Calculations on Ta3NbO10 (space group Pm) with r2SCAN+D3(BJ) (remark: doubtful: it includes the strain energy of another functional's geometry) yield an energy of mixing from Ta2O5 and Nb2O5 in the Pmmn structure of 1.160 meV/atom.